According to r2SCAN+rVV10, the reaction O-H* + MoO2Cl2 → O-MoO2Cl* + HCl at a full inhibitor layer of (diethylamino)trimethylsilane (bound by SiMe3(NEt2) + H* → SiC3H9* + C4H11N; 2.8 per nm²), less one molecule per cell, on a-SiO2 with a surface OH coverage of 4.1 per nm² (in-plane cell area 1.45 nm²) (remark: not checked against measurements; one patch of a glass that a learned potential made; the slab has a lower form) has a transition-state energy (relative to the separated reactants) of 0.22 eV, an activation barrier (from the adsorbed state) of 0.78 eV, a reaction energy (from the separated reactants to the adsorbed products) of -0.29 eV and a reaction energy (from the separated reactants to the separated products) of 0.15 eV.